Simulation summary

Compound, Symmetry, Method, Result
lithium indium molybdenum sulfide LiInMo₄S₈, F4̄3m, r2SCAN, magnetic moment per atom 0.00 μB per atom
Ni₄Si₇B₂, P4̄2m, PBE, mass density 4.56 g/cm^3; E_hull (compound itself excluded from the hull) 208 meV per atom; atomisation energy per atom 5.00 eV per atom; density of states at the Fermi level 0.25 per eV per atom
lithium lutetium telluride LiLuTe₂, P3̄m1, HSE06, V/N 27.7 Å³ per atom
sodium palladium phosphide Na₂PdP₂, P2₁/c, HSE06, calculated VBM–CBM gap 0.36 eV
lanthanum niobium oxide LaNb₄O₆, P4/mmm, r2SCAN, mass density 7.20 g/cm^3; atomisation energy per atom 6.89 eV per atom; density of states at the Fermi level 0.38 per eV per atom
MnCoH3, Pm-3m, r2SCAN, maximum local moment m_max 3.92 Bohr magnetons; net magnetization 0.00 T; abs((N_↑ − N_↓)/(N_↑ + N_↓)) at EF 0.0 %; FM stabilisation energy against the most favourable competing order -93 meV per magnetic atom
barium cobalt oxide Ba₂Co₂O₅, Amm2, r2SCAN+U, mass density 5.93 g/cm^3
HeCoF3, P4/mbm, r2SCAN+U, V/N 11.2 Å³ per atom
manganese iron selenide Mn₂Fe₂Se₅, P4̄, r2SCAN, mass density 4.40 g/cm^3; E_hull (compound itself excluded from the hull) 35 meV per atom; atomisation energy per atom 3.76 eV per atom
lithium iron oxide Li₃Fe₅O₉, P2₁, r2SCAN, V/N 11.9 Å³ per atom
EuCrReB6, Imm2, PBE, magnetic moment per atom 0.68 μB per atom
intermetallic Pa₂UMo, Fm3̄m, PBE, E_form 0.24 eV per atom
CsBe₂Br₂F₃, P3̄m1, HSE06, V/N 26.6 Å³ per atom
ZrFe2H4, I41/a, r2SCAN, magnetic moment per atom 0.78 μB per atom
TlHg2SbTe4, C2, r2SCAN+rVV10, V/N 34.0 Å³ per atom
Eu₂(CN₂)Cl₂, C2/m, r2SCAN, maximum local moment m_max 6.78 Bohr magnetons; net magnetization 1.14 T; FM stabilisation energy against the most favourable competing order 1 meV per magnetic atom